Simulation summary

Cu2 In3 Sn1 (space group Pn-3m) was studied in r2SCAN, where its formation energy equals 0.0 eV per atom.